Relaxed structures from a DFT study of one Li atom on free-standing monolayer 1H-MoS2 with two S vacancies, one in each face and as close as they can be, at 6% biaxial tension

They can include metastable forms and reference structures, such as a clean host or a free molecule. Learned potentials proposed many of the starting structures, and made any amorphous part.

A slab (LiMo27S52, net moment 1 μB), relaxed in r2SCAN+rVV10:
80
Lattice="15.1323 8.7367 0 -15.1323 8.7367 0 0 0 17" pbc="T T F"
S 1.701 14.588 6.423
S 1.645 2.844 6.471
S -5.046 2.931 6.465
S -1.669 2.892 6.456
S 5.029 2.917 6.474
S -10.085 5.846 6.46
S -6.724 5.845 6.464
S -3.363 5.84 6.464
S -0.002 5.817 6.472
S 3.35 5.815 6.471
S 6.715 5.832 6.47
S 10.082 5.846 6.466
S -1.682 8.75 6.469
S 1.679 8.741 6.468
S 5.041 8.74 6.467
S -11.838 8.764 6.465
S -8.421 8.758 6.469
S -5.045 8.759 6.469
S 8.409 8.752 6.466
S 11.813 8.768 6.471
S -6.731 11.665 6.471
S -3.354 11.676 6.469
S 0 11.663 6.464
S 3.364 11.654 6.459
S 6.724 11.661 6.463
S -1.669 14.622 6.453
Mo -1.653 1.008 7.943
Mo -11.781 6.83 7.947
Mo 0.065 15.565 7.874
Mo -6.727 3.901 7.963
Mo -3.364 3.897 7.961
Mo -0.003 3.855 7.965
Mo 3.347 3.869 7.973
Mo 6.714 3.892 7.972
Mo -8.408 6.814 7.963
Mo -5.042 6.813 7.966
Mo -1.683 6.803 7.967
Mo 1.676 6.796 7.968
Mo 5.033 6.797 7.969
Mo 8.402 6.808 7.966
Mo 11.771 6.834 7.957
Mo -13.502 9.668 7.981
Mo -10.108 9.723 7.975
Mo -6.733 9.724 7.969
Mo -3.361 9.731 7.968
Mo 0 9.721 7.967
Mo 3.362 9.716 7.966
Mo 6.724 9.718 7.965
Mo 10.091 9.732 7.964
Mo -5.044 12.643 7.967
Mo -1.663 12.648 7.961
Mo 1.684 12.628 7.954
Mo 5.04 12.635 7.96
S 11.829 8.774 9.445
S 1.659 14.63 9.437
S -1.617 14.672 9.428
S -5.045 2.932 9.46
S -1.671 2.879 9.459
S 1.641 2.851 9.471
S 5.031 2.919 9.472
S -10.096 5.848 9.451
S -6.726 5.843 9.463
S -3.363 5.835 9.465
S -0.003 5.815 9.46
S 3.349 5.819 9.469
S 6.718 5.836 9.468
S 10.091 5.85 9.459
S -11.836 8.741 9.472
S -1.681 8.749 9.466
S 1.68 8.744 9.465
S 5.041 8.744 9.466
S -8.418 8.751 9.468
S -5.044 8.757 9.467
S 8.411 8.753 9.464
S -6.727 11.666 9.468
S -3.35 11.682 9.462
S 0.005 11.669 9.457
S 3.36 11.664 9.459
S 6.721 11.665 9.461
Li 0.051 16.217 10.577

A slab (LiMo27S52, net moment 1 μB), relaxed in r2SCAN+rVV10:
80
Lattice="15.1323 8.7367 0 -15.1323 8.7367 0 0 0 17" pbc="T T F"
S -1.667 2.863 6.546
S 1.662 2.856 6.548
S 5.044 2.911 6.533
S -6.728 5.823 6.534
S -3.363 5.81 6.539
S -0.001 5.816 6.538
S 3.359 5.807 6.539
S 6.725 5.823 6.533
S -11.793 8.72 6.507
S -8.403 8.733 6.527
S -5.037 8.735 6.535
S -1.68 8.738 6.539
S 1.677 8.738 6.54
S 5.034 8.734 6.535
S 8.4 8.732 6.527
S 11.789 8.721 6.507
S -6.72 11.647 6.532
S 6.717 11.646 6.532
S 10.085 11.648 6.533
S -3.348 11.662 6.538
S -0.001 11.663 6.543
S 3.345 11.661 6.538
S -5.032 14.56 6.534
S -1.625 14.626 6.542
S 1.625 14.626 6.541
S 5.03 14.56 6.534
Mo -3.373 3.866 8.04
Mo -0.003 3.864 8.03
Mo 3.369 3.863 8.04
Mo -8.413 6.795 8.03
Mo -5.043 6.791 8.036
Mo -1.68 6.789 8.037
Mo 1.678 6.788 8.037
Mo 5.04 6.789 8.036
Mo 8.41 6.794 8.03
Mo -13.437 9.635 7.992
Mo 13.433 9.647 7.992
Mo -10.086 9.702 8.021
Mo -6.724 9.704 8.031
Mo -3.358 9.714 8.037
Mo -0.001 9.715 8.041
Mo 3.356 9.713 8.037
Mo 6.721 9.703 8.032
Mo 10.083 9.701 8.021
Mo -8.404 12.615 8.032
Mo -5.037 12.621 8.033
Mo -1.667 12.639 8.043
Mo 1.665 12.638 8.044
Mo 5.035 12.621 8.033
Mo 8.401 12.615 8.032
Mo -3.335 15.542 8.026
Mo 3.334 15.542 8.027
Mo 0.004 15.612 8.059
S -1.66 2.829 9.523
S 1.655 2.821 9.521
S -6.732 5.823 9.531
S -3.364 5.813 9.535
S -0.001 5.811 9.531
S 3.36 5.81 9.534
S 6.729 5.822 9.531
S -11.812 8.735 9.519
S -8.411 8.735 9.529
S -5.042 8.737 9.534
S -1.683 8.737 9.537
S 1.68 8.736 9.537
S 5.039 8.735 9.534
S 8.408 8.734 9.528
S 11.809 8.736 9.518
S -10.081 11.637 9.527
S -6.721 11.646 9.531
S 6.718 11.646 9.531
S 10.078 11.637 9.527
S -3.355 11.661 9.536
S -0.001 11.66 9.542
S 3.353 11.66 9.537
S -5.03 14.565 9.524
S -1.646 14.627 9.539
S 1.646 14.626 9.54
S 5.029 14.565 9.525
Li -0.003 1.243 10.493

A slab (LiMo27S52, net moment 1 μB), relaxed in r2SCAN+rVV10:
80
Lattice="15.1323 8.7367 0 -15.1323 8.7367 0 0 0 17" pbc="T T F"
S -1.665 2.837 6.541
S -5.044 2.911 6.544
S 1.644 2.909 6.507
S 5.031 2.92 6.534
S -10.107 5.835 6.538
S -6.738 5.828 6.54
S -3.372 5.811 6.539
S -0.019 5.82 6.535
S 3.35 5.838 6.528
S 6.714 5.838 6.533
S 10.081 5.842 6.534
S -8.434 8.75 6.54
S -5.063 8.737 6.536
S -1.7 8.738 6.533
S 1.667 8.743 6.535
S -11.837 8.755 6.547
S 5.034 8.751 6.536
S 8.414 8.75 6.539
S 11.842 8.759 6.541
S -6.739 11.656 6.534
S -3.382 11.652 6.528
S -0.014 11.655 6.534
S 3.337 11.664 6.54
S 6.716 11.657 6.54
S -1.698 14.594 6.507
S 1.633 14.608 6.546
Mo 1.618 1.025 7.992
Mo -6.731 3.885 8.041
Mo -3.366 3.866 8.044
Mo -0.018 3.86 8.026
Mo 3.347 3.895 8.022
Mo 6.712 3.895 8.033
Mo -11.798 6.811 8.03
Mo -8.426 6.803 8.038
Mo -5.054 6.793 8.038
Mo -1.697 6.794 8.034
Mo 1.666 6.798 8.031
Mo 5.03 6.806 8.033
Mo 8.4 6.808 8.034
Mo 11.78 6.821 8.026
Mo -10.113 9.73 8.041
Mo -6.744 9.714 8.037
Mo -3.38 9.713 8.033
Mo -0.018 9.712 8.033
Mo 3.347 9.719 8.037
Mo 6.722 9.715 8.038
Mo 10.1 9.717 8.044
Mo -5.055 12.63 8.031
Mo -1.701 12.626 8.022
Mo 1.649 12.628 8.041
Mo 5.027 12.631 8.038
Mo -0.077 15.557 7.992
Mo -1.624 0.938 8.058
S -5.046 2.913 9.542
S -1.655 2.855 9.54
S 1.647 2.883 9.519
S 5.026 2.932 9.528
S -10.112 5.838 9.531
S -6.738 5.831 9.537
S -3.369 5.817 9.537
S -0.016 5.815 9.525
S 3.347 5.829 9.529
S 6.714 5.837 9.532
S 10.087 5.842 9.525
S -8.431 8.748 9.535
S -5.059 8.74 9.535
S -1.699 8.739 9.532
S 1.665 8.739 9.532
S 5.033 8.746 9.535
S 8.41 8.745 9.537
S 11.832 8.741 9.539
S -11.872 8.766 9.521
S -6.737 11.661 9.532
S -3.376 11.659 9.53
S -0.027 11.654 9.528
S 3.34 11.662 9.535
S 6.713 11.656 9.538
S -1.674 14.604 9.519
S 1.606 14.633 9.522
Li 1.052 16.863 10.493

A slab (LiMo27S52, net moment 1 μB), relaxed in r2SCAN+rVV10:
80
Lattice="15.1323 8.7367 0 -15.1323 8.7367 0 0 0 17" pbc="T T F"
Li -1.106 16.688 6.709
S -4.988 2.932 7.242
S 5 2.922 7.228
S -1.683 3.067 7.205
S 1.671 3.067 7.185
S -9.964 5.786 7.233
S -6.664 5.82 7.216
S 6.673 5.813 7.209
S 9.977 5.79 7.23
S -3.336 5.918 7.221
S 0.001 5.927 7.239
S 3.345 5.907 7.214
S -11.701 8.694 7.208
S -8.381 8.718 7.21
S -5.071 8.727 7.221
S 5.078 8.722 7.216
S 8.384 8.712 7.207
S 11.721 8.713 7.197
S -1.656 8.833 7.228
S 1.668 8.828 7.228
S -6.83 11.626 7.21
S -3.586 11.56 7.16
S 3.594 11.559 7.16
S 6.841 11.628 7.21
S -1.871 14.428 7.193
S 1.894 14.435 7.214
S 0.011 11.888 7.285
Mo 1.97 1.24 8.701
Mo -6.656 3.886 8.723
Mo 6.663 3.883 8.719
Mo -3.322 4.009 8.739
Mo -0.003 3.982 8.735
Mo 3.34 3.988 8.72
Mo -11.621 6.755 8.731
Mo -8.323 6.785 8.724
Mo -5.027 6.816 8.728
Mo 5.035 6.806 8.721
Mo 8.33 6.776 8.719
Mo 11.631 6.765 8.732
Mo -1.675 6.901 8.73
Mo 1.684 6.893 8.727
Mo -10.05 9.682 8.718
Mo -6.756 9.698 8.722
Mo -3.416 9.711 8.724
Mo 3.428 9.705 8.723
Mo 6.763 9.695 8.717
Mo 10.049 9.681 8.711
Mo 0.007 9.824 8.727
Mo -2.059 12.503 8.721
Mo 2.076 12.499 8.727
Mo -5.179 12.566 8.722
Mo 5.19 12.56 8.723
Mo 0.019 14.03 8.736
Mo -1.98 1.266 8.757
S -4.995 2.917 10.207
S 4.999 2.921 10.209
S -9.959 5.784 10.219
S -6.667 5.818 10.235
S 6.674 5.813 10.231
S 9.971 5.788 10.218
S -3.339 5.925 10.243
S 0.006 5.931 10.223
S 3.349 5.904 10.232
S -11.704 8.706 10.226
S -8.385 8.721 10.232
S -5.073 8.732 10.23
S 5.083 8.722 10.225
S 8.388 8.717 10.224
S 11.686 8.718 10.236
S -1.658 8.837 10.227
S 1.671 8.829 10.225
S -6.832 11.627 10.232
S 6.841 11.622 10.232
S 0.002 11.895 10.174
S -1.882 14.425 10.237
S 1.904 14.423 10.248
S -1.676 3.085 10.291
S 1.681 3.05 10.255
S -3.579 11.566 10.285
S 3.597 11.557 10.29

A slab (LiMo27S52, net moment 1 μB), relaxed in r2SCAN+rVV10:
80
Lattice="15.1323 8.7367 0 -15.1323 8.7367 0 0 0 17" pbc="T T F"
S -5.042 2.912 6.325
S -1.653 2.915 6.308
S 1.669 2.9 6.296
S 5.033 2.906 6.303
S -6.734 5.822 6.304
S -3.359 5.832 6.301
S 0.014 5.828 6.31
S 3.365 5.83 6.299
S 6.722 5.817 6.3
S -11.809 8.737 6.288
S -8.418 8.73 6.297
S -5.049 8.733 6.299
S -1.678 8.737 6.298
S 1.688 8.744 6.297
S 5.049 8.74 6.299
S 8.411 8.728 6.304
S 11.802 8.715 6.326
S -6.736 11.636 6.299
S -3.366 11.641 6.3
S 0.002 11.646 6.3
S 3.362 11.654 6.296
S 6.723 11.656 6.305
S -5.045 14.54 6.307
S -1.658 14.577 6.316
S 1.649 14.589 6.297
S 5.026 14.568 6.307
Mo -1.706 1.026 7.802
Mo 1.717 0.995 7.801
Mo -6.741 3.892 7.813
Mo -3.353 3.907 7.807
Mo 0.026 3.884 7.813
Mo 3.362 3.89 7.802
Mo -11.8 6.814 7.798
Mo -8.416 6.797 7.802
Mo -5.047 6.796 7.801
Mo -1.676 6.802 7.801
Mo 1.692 6.808 7.802
Mo 5.044 6.796 7.8
Mo 8.404 6.78 7.802
Mo -10.098 9.7 7.799
Mo -6.736 9.698 7.799
Mo -3.364 9.703 7.799
Mo 0.005 9.708 7.798
Mo 3.366 9.715 7.798
Mo 6.727 9.707 7.801
Mo 10.083 9.692 7.807
Mo -8.416 12.61 7.799
Mo -5.055 12.602 7.803
Mo -1.68 12.605 7.801
Mo 1.683 12.619 7.797
Mo 5.035 12.622 7.802
Mo -3.363 15.497 7.814
Mo 0.02 15.514 7.794
S -5.051 2.918 9.303
S -1.644 2.918 9.323
S 1.681 2.896 9.311
S -6.737 5.835 9.303
S -3.359 5.841 9.303
S 0.017 5.84 9.298
S 3.367 5.832 9.303
S 6.72 5.815 9.299
S -11.808 8.735 9.311
S -8.418 8.732 9.301
S -5.049 8.735 9.299
S -1.677 8.74 9.299
S 1.689 8.747 9.301
S 5.046 8.739 9.299
S 8.403 8.723 9.301
S 11.805 8.706 9.311
S -10.096 11.642 9.296
S -6.738 11.634 9.301
S -3.365 11.639 9.301
S 0.004 11.645 9.295
S 3.358 11.654 9.301
S 6.711 11.652 9.302
S -5.056 14.532 9.302
S -1.645 14.569 9.286
S 1.647 14.59 9.296
S 5.023 14.57 9.294
Li 11.772 10.667 10.712

A slab (LiMo27S52, net moment 1 μB), relaxed in r2SCAN+rVV10:
80
Lattice="15.1323 8.7367 0 -15.1323 8.7367 0 0 0 17" pbc="T T F"
S -5.016 2.905 6.528
S -1.633 2.884 6.504
S 1.691 2.885 6.514
S -10.066 5.829 6.521
S -6.702 5.822 6.521
S -3.338 5.819 6.519
S 0.023 5.817 6.524
S 3.384 5.827 6.517
S 6.746 5.828 6.518
S -8.397 8.738 6.52
S -5.028 8.732 6.521
S -1.663 8.733 6.521
S 1.702 8.738 6.52
S 5.067 8.741 6.519
S 8.437 8.744 6.524
S 11.832 8.742 6.524
S -11.808 8.752 6.534
S -6.707 11.647 6.519
S -3.344 11.639 6.522
S 0.014 11.648 6.525
S 6.751 11.65 6.521
S -10.069 11.653 6.521
S 3.385 11.654 6.518
S -5.021 14.563 6.523
S -1.66 14.566 6.513
S 1.696 14.589 6.515
Mo -1.652 0.988 8.015
Mo 1.668 1.011 8.008
Mo -6.699 3.881 8.024
Mo -3.334 3.878 8.019
Mo 0.022 3.86 8.018
Mo 3.383 3.889 8.018
Mo -11.756 6.803 8.017
Mo -8.387 6.795 8.02
Mo -5.02 6.79 8.021
Mo -1.66 6.791 8.02
Mo 1.705 6.795 8.019
Mo 5.064 6.798 8.019
Mo 8.427 6.799 8.02
Mo -10.078 9.715 8.019
Mo -6.712 9.705 8.02
Mo -3.347 9.701 8.023
Mo 0.019 9.705 8.021
Mo 3.384 9.712 8.018
Mo 6.75 9.709 8.023
Mo 10.113 9.712 8.034
Mo -8.388 12.622 8.018
Mo -5.024 12.615 8.02
Mo -1.669 12.606 8.027
Mo 1.7 12.622 8.015
Mo 5.068 12.624 8.019
Mo -3.329 15.541 8.011
Mo -0.006 15.492 7.995
S -5.017 2.917 9.52
S -1.633 2.879 9.523
S 1.689 2.88 9.517
S -10.069 5.83 9.515
S -6.703 5.824 9.521
S -3.337 5.818 9.52
S 0.024 5.815 9.513
S 3.385 5.826 9.52
S 6.745 5.827 9.519
S -8.398 8.738 9.518
S -5.03 8.731 9.521
S -1.662 8.731 9.521
S 1.703 8.737 9.518
S 5.064 8.741 9.52
S 8.427 8.737 9.523
S 11.838 8.735 9.538
S -11.815 8.759 9.496
S -6.708 11.648 9.519
S -3.35 11.638 9.523
S 0.023 11.645 9.514
S -10.07 11.653 9.515
S 3.382 11.656 9.516
S 6.748 11.65 9.521
S -5.019 14.565 9.509
S -1.653 14.581 9.53
S 1.677 14.597 9.503
Li -1.126 16.797 10.496

A slab (LiMo27S52, net moment 1 μB), relaxed in r2SCAN+rVV10:
80
Lattice="15.1323 8.7367 0 -15.1323 8.7367 0 0 0 17" pbc="T T F"
S 1.656 2.842 6.541
S -5.04 2.926 6.534
S -1.653 2.913 6.507
S 5.035 2.917 6.543
S -10.091 5.848 6.534
S -6.724 5.844 6.533
S -3.359 5.843 6.527
S 0.01 5.826 6.534
S 3.363 5.816 6.538
S 6.729 5.833 6.539
S 10.099 5.841 6.537
S -1.676 8.749 6.534
S 1.69 8.744 6.533
S 5.054 8.742 6.535
S -11.852 8.765 6.541
S -8.423 8.756 6.538
S -5.043 8.757 6.535
S 8.425 8.755 6.54
S 11.827 8.761 6.547
S -6.725 11.663 6.539
S -3.346 11.671 6.539
S 0.005 11.66 6.534
S 3.372 11.658 6.527
S 6.73 11.662 6.534
S -1.64 14.615 6.547
S 1.688 14.6 6.507
Mo -1.628 1.03 7.993
Mo -6.721 3.901 8.033
Mo -3.356 3.901 8.022
Mo 0.009 3.865 8.026
Mo 3.357 3.871 8.043
Mo 6.722 3.891 8.04
Mo -11.789 6.826 8.026
Mo -8.409 6.814 8.033
Mo -5.039 6.812 8.032
Mo -1.675 6.804 8.03
Mo 1.688 6.799 8.033
Mo 5.045 6.799 8.037
Mo 8.417 6.808 8.037
Mo 11.79 6.817 8.03
Mo -10.11 9.723 8.043
Mo -6.731 9.721 8.037
Mo -3.356 9.725 8.036
Mo 0.009 9.718 8.033
Mo 3.371 9.719 8.032
Mo 6.735 9.719 8.036
Mo 10.104 9.736 8.04
Mo -5.036 12.637 8.037
Mo -1.657 12.634 8.04
Mo 1.691 12.632 8.022
Mo 5.046 12.636 8.03
Mo 0.071 15.566 7.993
Mo 1.615 0.941 8.059
S -5.035 2.938 9.527
S -1.656 2.89 9.519
S 1.646 2.861 9.539
S 5.038 2.919 9.541
S -10.096 5.848 9.525
S -6.723 5.843 9.531
S -3.356 5.835 9.529
S 0.007 5.821 9.524
S 3.36 5.822 9.536
S 6.729 5.836 9.537
S 10.104 5.843 9.53
S -11.841 8.746 9.54
S -1.673 8.745 9.532
S 1.69 8.745 9.531
S 5.05 8.746 9.534
S -8.419 8.751 9.536
S -5.042 8.753 9.534
S 8.422 8.754 9.535
S 11.861 8.771 9.522
S -6.722 11.661 9.537
S -3.348 11.669 9.535
S 0.018 11.66 9.527
S 3.367 11.665 9.529
S 6.728 11.666 9.532
S -1.613 14.639 9.521
S 1.665 14.609 9.519
Li 14.068 8.132 10.493

A slab (Mo27S52), relaxed in r2SCAN+rVV10:
79
Lattice="15.1323 8.7367 0 -15.1323 8.7367 0 0 0 17" pbc="T T F"
S -1.633 2.824 6.998
S 1.672 2.822 6.999
S -5.019 2.91 7
S -10.104 5.846 7.007
S -6.715 5.829 7.002
S -3.338 5.807 7.001
S 0.02 5.783 7.007
S 3.378 5.806 7.001
S 6.754 5.829 7.002
S -8.41 8.743 7.002
S -5.026 8.737 7.002
S -1.661 8.727 7.002
S 1.701 8.727 7.002
S 5.066 8.737 7.002
S 8.449 8.743 7.001
S -11.85 8.758 7.001
S 11.888 8.758 7.001
S -10.074 11.647 7
S -6.699 11.655 7.002
S -3.33 11.661 7.001
S 0.02 11.654 7.001
S 3.37 11.661 7.001
S 6.738 11.655 7.002
S -4.989 14.582 7.007
S -1.604 14.626 6.998
S 1.643 14.625 6.998
Mo -1.575 0.936 8.5
Mo 1.613 0.934 8.5
Mo 0.02 3.809 8.5
Mo -6.707 3.884 8.5
Mo -3.336 3.857 8.5
Mo 3.376 3.857 8.5
Mo -11.813 6.831 8.5
Mo -8.406 6.804 8.5
Mo -5.024 6.79 8.5
Mo -1.661 6.775 8.5
Mo 1.7 6.775 8.5
Mo 5.063 6.79 8.5
Mo 8.445 6.804 8.5
Mo -10.101 9.717 8.5
Mo -6.713 9.71 8.5
Mo -3.34 9.711 8.5
Mo 0.02 9.705 8.5
Mo 3.379 9.711 8.5
Mo 6.753 9.71 8.5
Mo 10.14 9.717 8.5
Mo -8.386 12.621 8.5
Mo -5.008 12.631 8.5
Mo -1.643 12.637 8.5
Mo 1.683 12.637 8.5
Mo 5.048 12.631 8.5
Mo -3.28 15.568 8.5
Mo 0.021 15.607 8.5
S -1.633 2.824 10.002
S 1.672 2.822 10.001
S -5.019 2.91 9.999
S -10.104 5.846 9.993
S -6.715 5.829 9.998
S -3.338 5.806 9.999
S 0.02 5.783 9.993
S 3.378 5.806 9.999
S 6.754 5.829 9.998
S -8.41 8.743 9.999
S -5.026 8.737 9.999
S -1.661 8.727 9.998
S 1.701 8.727 9.998
S 5.066 8.737 9.999
S 8.449 8.743 9.998
S -11.85 8.758 9.999
S 11.888 8.758 9.999
S -10.074 11.647 10
S -6.699 11.655 9.999
S -3.33 11.661 9.999
S 0.02 11.654 9.999
S 3.37 11.661 9.999
S 6.738 11.655 9.998
S -4.989 14.583 9.993
S -1.604 14.626 10.002
S 1.644 14.625 10.002
